monoclinic copper diphosphide (CuP<sub>2</sub>) (P2<sub>1</sub>/c), neutral Cu-on-P antisite (5-fold site), 24-atom cell, Cu-rich growth conditions by DFT-r2SCAN (remark: doubtful: it includes the strain energy of another functional's geometry) → energy of formation 1.88 eV
rhombohedral Ta<sub>7</sub>Mo (R-3m), neutral Ta-on-Mo antisite, 32-atom cell, Mo-rich growth conditions by GAM (remark: doubtful: it includes the strain energy of another functional's geometry) → energy of formation 0.36 eV
triclinic Ga<sub>6</sub>Al<sub>2</sub>N<sub>3</sub>As<sub>5</sub> (P1), neutral Ga vacancy (site 4 of 6), 32-atom cell, μ<sub>i</sub> = μ<sub>i</sub>(pure element) by PET-OMat-S (machine-learned potential) → energy of formation 1.85 eV
Zr2CuP (Amm2), neutral Zr-on-Cu antisite, 28-atom cell, from the pure elements by DFT-HSE06 (remark: doubtful: it includes the strain energy of another functional's geometry) → energy of formation 2.17 eV
rhombohedral SrMgPdZn (R3m), neutral Pd-on-Mg antisite, 32-atom cell, μ<sub>i</sub> = μ<sub>i</sub>(pure element) by DFT-r2SCAN → energy of formation -0.50 eV
tetragonal B<sub>4</sub>P<sub>2</sub>AsSb (P-4m2), neutral As vacancy, 32-atom cell, μ<sub>i</sub> = μ<sub>i</sub>(pure element) by PET-OMat-S (machine-learned potential) → energy of formation 5.28 eV
monoclinic Y<sub>6</sub>ZnSe<sub>5</sub> (C2/m), neutral Zn self-interstitial, 36-atom cell, μ<sub>i</sub> = μ<sub>i</sub>(pure element) by DFT-HSE06 (remark: doubtful: it includes the strain energy of another functional's geometry) → energy of formation 3.04 eV
monoclinic Rb<sub>2</sub>Zn<sub>2</sub>OS<sub>2</sub> (C2/m), neutral Rb vacancy, 28-atom cell, μ<sub>i</sub> = μ<sub>i</sub>(pure element) by DFT-r2SCAN → energy of formation 3.63 eV
Hg3Zn5SSe7 (Pm), neutral S interstitial, 32-atom cell, from the pure elements by DFT-HSE06 (remark: doubtful: it includes the strain energy of another functional's geometry) → energy of formation 1.73 eV
orthorhombic Nb<sub>5</sub>W (Cmmm), neutral Nb vacancy (next to 12 Nb and 2 W), 24-atom cell, Nb-rich growth conditions by MACE-MPA-0 (machine-learned potential) → energy of formation 3.19 eV
monoclinic CaSnBr<sub>4</sub> (C2/m), neutral Ca vacancy, 36-atom cell, μ<sub>i</sub> = μ<sub>i</sub>(pure element) by DFT-r2SCAN (remark: doubtful: it includes the strain energy of another functional's geometry) → energy of formation 6.30 eV
monoclinic Li<sub>5</sub>NbO<sub>5</sub> (C2/c), neutral Li-on-Nb antisite, 44-atom cell, μ<sub>i</sub> = μ<sub>i</sub>(pure element) by DFT-r2SCAN → energy of formation 12.33 eV
hexagonal LaNi<sub>2</sub>Al<sub>3</sub> (P6/mmm), neutral Al vacancy, 36-atom cell, μ<sub>i</sub> = μ<sub>i</sub>(pure element) by DFT (LDA) (remark: doubtful: it includes the strain energy of another functional's geometry) → energy of formation 2.55 eV
monoclinic Cd<sub>3</sub>Hg<sub>4</sub>ZnS<sub>8</sub> (Pm), neutral Cu interstitial, 32-atom cell, μ<sub>i</sub> = μ<sub>i</sub>(pure element) by DFT-HSE06 (remark: doubtful: it includes the strain energy of another functional's geometry) → energy of formation 1.57 eV
Cd2Zn2Se3Te (Pm), neutral Te-on-Zn antisite (site 2 of 4), 32-atom cell, from the pure elements by r²SCAN+D4 (remark: doubtful: it includes the strain energy of another functional's geometry) → energy of formation 3.19 eV
orthorhombic MgCd<sub>2</sub>Zn<sub>3</sub>Te<sub>6</sub> (Pmm2), neutral Zn vacancy (site 3 of 3), 24-atom cell, μ<sub>i</sub> = μ<sub>i</sub>(pure element) by vdW-DF2 (remark: doubtful: it includes the strain energy of another functional's geometry) → energy of formation 1.99 eV
trigonal TiMo<sub>3</sub>Ga<sub>2</sub>C<sub>2</sub> (P3m1), neutral Ga vacancy (next to 6 Ga and 6 Mo), 32-atom cell, μ<sub>i</sub> = μ<sub>i</sub>(pure element) by DFT-PBEsol → energy of formation 2.17 eV
tetragonal Ca<sub>2</sub>IrCuN (P4/mmm), neutral Ir vacancy, 30-atom cell, μ<sub>i</sub> = μ<sub>i</sub>(pure element) by DFT-PBEsol → energy of formation 2.32 eV
PtPd14Bi (Amm2), neutral Pd vacancy (site 6 of 7), 32-atom cell, from the pure elements by DFT-HSE06 (remark: doubtful: it includes the strain energy of another functional's geometry) → energy of formation 0.89 eV
Cd2Zn4S5Se (Cm), neutral Se interstitial, 36-atom cell, from the pure elements by DFT-r2SCAN → energy of formation 1.93 eV
K2Na3AuO4 (C2/m), neutral K interstitial, 30-atom cell, from the pure elements by r²SCAN+D3(BJ)-ATM → energy of formation 1.36 eV
orthorhombic Ca<sub>2</sub>Pt<sub>2</sub>Ge (Fdd2), neutral Ge-on-Pt antisite, 30-atom cell, μ<sub>i</sub> = μ<sub>i</sub>(pure element) by r²SCAN-L (remark: doubtful: it includes the strain energy of another functional's geometry) → energy of formation 1.42 eV
triclinic In<sub>2</sub>Ga<sub>3</sub>Al<sub>3</sub>Sb<sub>8</sub> (P1), neutral Ga-on-In antisite (site 1 of 2), 32-atom cell, μ<sub>i</sub> = μ<sub>i</sub>(pure element) by TM (remark: doubtful: it includes the strain energy of another functional's geometry) → energy of formation -0.06 eV
monoclinic Ag<sub>3</sub>In (C2/m), neutral N interstitial, 32-atom cell, In-rich growth conditions by DFT-HSE06 (remark: doubtful: it includes the strain energy of another functional's geometry) → energy of formation 3.00 eV